First-principles data

We ran ωB97M-V/SMD//B3LYP-D4 on aqueous [B(OH)3-F]⁻ (pre-attack state, target bond denoted by the dash) and found that its B-F Wiberg bond order (bond to the leaving group) is 0.63, its intrinsic atomic orbital charge on the central B is 0.96 e, its intrinsic atomic orbital charge on the leaving F is -0.58 e, its HOMO energy is -10.556 eV and its LUMO energy (may be a diffuse state) is 0.784 eV.
When the displacement of H2O from [RuF5(H2O)]⁻ by F⁻ to form [RuF6]²⁻ in water is calculated with PBE0-D3(BJ)/SMD//B3LYP-D4 with 12 explicit outer waters (remark: the same calculation in ωB97M-V/SMD missed its lab check; the method's mean absolute error on like measurements is 2.2 log units), the log10 of the binding constant at 25 °C is -2.8.